Compound  Space group  System  Method  Remark  Result
wurtzite aluminum nitride  No. 186  Ti_Al defect, charge +1  HSE06 hybrid DFT  -  distance from Ti to N (the 3 nearest N) 1.91 Å; stretching force constant between Ti and N (the 3 nearest N) 13.4 eV/Å²; distance from Ti to N (the 4th nearest N) 1.92 Å; stretching force constant between Ti and N (the 4th nearest N) 11.6 eV/Å²
BN (boron nitride)  No. 216  Ti_B defect, charge +1  DFT (PBEsol)  from a small supercell, whose images affect the defect strongly  distance from Ti to N (the 4 nearest N) 1.81 Å; stretching force constant between Ti and N (the 4 nearest N) 26.4 eV/Å²